{"formula": "the third transition state in the aqueous cleavage of the Si-N bond of SiF3-NHSiH3 (a cluster model of silicon nitride) by HF2⁻", "case": "2 further explicit waters, etchant at 1 mol/L, associative path; at this point: Si-O forms and H transfer", "xc": "ωB97M-V/SMD//B3LYP-D4", "Wiberg bond index of the Si–N bond to the leaving group": 0.49, "central Si atomic charge (IAO) [e]": 2.04, "q_IAO(leaving N) [e]": -0.98, "Wiberg bond index of the forming Si–O bond": 0.05}
{"formula": "the reaction CHCHCHCHCH* + O* → CHCHCHCHC* + OH* on Pt(111)", "xc": "rev-vdW-DF2", "length of the breaking C-H bond in the transition state [Å]": 1.39, "d(H–O) at the transition state for the incipient bond [Å]": 1.26, "ν_imag of the transition state (magnitude, slab frozen) [cm^-1]": 1511, "net charge on the adsorbate at the saddle point (Bader partitioning) [e]": -0.64, "zero-point vibrational energy correction to the forward reaction barrier [eV]": -0.14}
{"formula": "Si-substituted perovskite SrZrO3 (1 Si on Zr sites per 8 formula units)", "case": "stress-free, space group R-3, pseudocubic axes a ≤ b ≤ c", "xc": "r2SCAN+rVV10", "remark": "not checked against measurements", "a [Å]": 4.047, "lattice parameter b [Å]": 4.047, "cell parameter along the c axis [Å]": 4.047, "cell volume per formula unit [Å3]": 66.26, "mean bridging-anion bond angle between neighbouring octahedra [deg]": 160.5, "maximum deviation of the cell angles from 90° [deg]": 0.1}
{"formula": "AlRh", "sg": "No. 221", "case": "suspended (111)-oriented film, 0.43 nm in thickness,, 5 atomic layers, both faces Al-terminated", "xc": "DFT-r2SCAN", "separation of atomic planes 1 and 2 from the top after relaxation [Å]": 0.745, "separation of atomic planes 2 and 3 from the top after relaxation [Å]": 0.863, "separation of atomic planes 3 and 4 from the top after relaxation [Å]": 0.863}
{"formula": "aqueous reaction with reactants HF and Si(OH)3(CH2F) and products CH3F and SiF(OH)3", "case": "undissociated molecules at 1 mol/L in pure water, no explicit solvent", "xc": "ωB97M-V/C-PCM//B3LYP-D4", "remark": "checked against only a few measurements", "ΔG_rxn at 25 °C [kJ mol⁻¹]": -160.0}
{"formula": "chlorinated m-HfO2(-111), Cl areal density 9.2 × 10¹⁴ cm⁻²", "case": "top Hf atom (originally bonded to 4 O and 3 Cl) carrying 4 OH (the surface has 4 Cl fewer), 1.31 nm² cell", "xc": "r2SCAN+rVV10", "remark": "a state may be metastable; includes the strain of a crowded layer", "QTAIM charge of the Hf atom [e]": 2.73, "overall QTAIM (Bader) charge of the ligands [e]": -2.72, "displacement of the Hf atom toward the vacuum [Å]": 1.19, "shortest Hf–surface bond length [Å]": 2.02, "number of remaining Hf–surface bonds": 2}
{"formula": "Zn atom inserted into amorphous GeO2", "case": "charge +2, Fermi level at mid-gap, mean over cells' lowest sites", "xc": "HSE06 on r2SCAN geometries", "remark": "not checked against measurements; a learned potential made the glass", "solution energy relative to a free Zn atom [eV]": -2.39}
{"formula": "amorphous In-Ga-O with In:Ga = 3:1", "case": "In atom (with a share of the trapped electrons; neighbours O at 2.10, 2.25, 2.26 and 2.44 Å; nearest metal In at 3.04 Å; 1.68 Å from the defect) at an O vacancy (charge 0; the missing O was bonded to 4 In; nearest metals In at 1.7 Å, In at 2.3 Å, In at 2.6 Å, In at 2.7 Å and Ga at 2.9 Å)", "xc": "HSE06 on r2SCAN geometries", "remark": "such values missed their lab check, which had only other elements; a learned potential made the glass; it may ionize in a larger cell; the sign means little, as η is near 1", "C_Q (e²qQ/h) of ¹¹⁵In [MHz]": 229, "quadrupolar asymmetry parameter η_Q": 0.86}